DFT results

With DFT-r2SCAN, we obtain for the (010) surface of La6CuSe5 in C2/m (6.4 Å film) an E_vac − EF of 2.69 eV. Calculations on a neutral vacant Se site (next to 2 Cu and 2 Rh) in Cu2RhSe4 in P2/m (28-atom cell) with DFT-PBEsol yield a mean density of states in a window of roughly ±0.4 eV centred on EF of 0.412 states/eV per atom. With PBEsol+DMFT, we obtain for BaSrRhO3 in C2/m a computed band-gap energy of 0.00 eV. With DFT-r2SCAN, we obtain for Mo substituting for Nb in Ta5NbC6 in P-3m1 (1 in 4) a mean density of states in a window of roughly ±0.4 eV centred on EF of 0.295 states/eV per atom. Calculations on the (11-20) face of KIrS2 in R-3m (9.3 Å film) with DFT-r2SCAN yield a nearest-neighbor distance averaged over all atoms of 2.518 angstrom, a height difference between the highest and lowest nuclei in the film of 8.551 angstrom and a separation of the closest pair of atoms of 2.252 angstrom. With DFT-PBEsol, we obtain for NiAl2 in Immm a computed band-gap energy of 0.00 eV. With r2SCAN+rVV10, we obtain for a neutral Al-on-Cu antisite in Cu2Al5 in R-3m (49-atom cell) a mean density of states in a window of roughly ±0.4 eV centred on EF of 0.330 states/eV per atom. Calculations on Sr2LaAg6 in P6/mmm with DFT-HSE06 yield a mean density of states in a window of roughly ±0.2 eV centred on EF of 0.442 states/eV per atom. Calculations on a neutral vacant Ba site (12-fold site) in Ba3LaFe2O9 in P-3m1 (30-atom cell, from the pure elements) with MS0 (remark: doubtful: it includes the strain energy of another functional's geometry) yield an E_form of 7.64 eV. Calculations on PdAl in P213 with v2-sregTM (remark: doubtful) yield a mean density of states in a window of roughly ±0.2 eV centred on EF of 0.252 states/eV per atom. Calculations on Ba6PtNi in P-31c with DFT-PBEsol (remark: without LO-TO splitting) yield a highest optical phonon frequency at Γ of 110 1/cm. With HSE03, we obtain for the (1 0 1) face of NiCu2Al3 in P4/mmm (11.2 Å film) a mean density of states in a window of roughly ±0.2 eV centred on EF of 0.277 states/eV per atom. Calculations on neutral Zr on the Al site in ZrAgAl in P31m (27-atom cell, from the pure elements) with DFT-HSE06 (remark: doubtful: it includes the strain energy of another functional's geometry) yield an E_form of 2.46 eV. Calculations on Hg substituting for Ag in delafossite AgAlO2 in R-3m (1 in 7) with DFT (LDA) (remark: doubtful: it includes the strain energy of another functional's geometry) yield a substitutional energy of 0.80 eV. With DFT-HSE06, we obtain for TiRh4Al5 in P4/mmm a mean density of states in a window of roughly ±0.2 eV centred on EF of 0.241 states/eV per atom. With DFT-r2SCAN, we obtain for a neutral vacant vanadium site (next to 7 Mo and 7 V) in V3Mo2 in R-3m (35-atom cell, Mo-rich) an E_form of 3.25 eV. Calculations on a neutral vacant Sn site in Sr2SnO4 (strontium orthostannate) in Pbam (28-atom cell, from the pure elements) with DFT-PBEsol (remark: doubtful) yield an E_form of 10.92 eV. Calculations on the (0 1 0) face of Pd3AgTe in P21/m (7.1 Å film) with r2SCAN+SOC (remark: doubtful: it includes the strain energy of another functional's geometry) yield a surface energy of 0.87 J m-2. Calculations on CaZnAs in C2/m with DFT-r2SCAN yield an effective mass of electrons of 0.38 m_e. With DFT-PBEsol, we obtain for In4AlP4Sb in Cm (remark: doubtful: it relaxed to a cell whose proportions differ from the given one's by over 8%) a bulk modulus B of 62 GPa. Calculations on LaYSn2 in Pm with MACE-MPA-0 (machine-learned potential) yield an elastic Debye temperature θD of 224.0 K. Calculations on a Se dopant on a Sn site in chalcopyrite zinc tin phosphide in I-42d (1 in 10) with DFT-PBEsol yield a substitutional energy of 2.14 eV. Calculations on MgIn2 in P-62m with DFT-r2SCAN (remark: doubtful) yield a mean density of states in a window of roughly ±0.2 eV centred on EF of 0.454 states/eV per atom. Calculations on MgHfBi in I4/mmm with DFT-PBEsol yield a mean density of states in a window of roughly ±0.4 eV centred on EF of 0.442 states/eV per atom, a modulus of rigidity (Hill average) of 29.46 GPa, a Young's modulus (Voigt–Reuss–Hill average) of 77.06 GPa, an elastic constant C11 of 100.0 GPa, an elastic constant C12 of 57.23 GPa and an elastic constant C13 of 39.99 GPa. With SOGGA11, we obtain for a Lu dopant on a Hf site in Ba2HfSe4 in P21/m (1 in 4) (remark: doubtful: it includes the strain energy of another functional's geometry) a substitutional energy of 1.33 eV. Calculations on Y6Ag4AlGa in C2/m with DFT-HSE06 yield an average volume per atom of 24.0 Å^3/atom. With DFT-HSE06, we obtain for Sr3Cu2Ge3 in Cmcm a mean density of states in a window of roughly ±0.4 eV centred on EF of 0.397 states/eV per atom. With DFT (LDA), we obtain for a neutral vacant Zr site (6-fold site) in Zr10AlSnSb4 in C2 (32-atom cell, from the pure elements) (remark: doubtful: it includes the strain energy of another functional's geometry) an E_form of 2.15 eV. Calculations on the (0 0 1) face of Ru2CoAl2 in I4/mmm (21.1 Å film) with DFT-PBEsol (remark: doubtful) yield an areal magnetocrystalline anisotropy energy density of the film (easy axis positive) of 1.117 mJ/m². With DFT-PBEsol, we obtain for Al2TaNbO8 in C2 a computed max. energy gap near EF of 2.770 eV and a computed highest occupied to lowest unoccupied eigenvalue gap of 2.770 eV. With rev-vdW-DF2, we obtain for RhSb3S8 in R-3m a mean density of states in a window of roughly ±0.4 eV centred on EF of 0.425 states/eV per atom. With DFT-PBEsol, we obtain for Mn8Si in I4/mmm an elastic constant C33 of 368.7 GPa, an elastic constant C44 of 191.8 GPa, a ν_VRH of 0.337, a longitudinal acoustic velocity (polycrystalline average) of 7.223 km/s, a vt (polycrystal) of 3.580 km/s and an elastic Debye temperature θD of 546.6 K.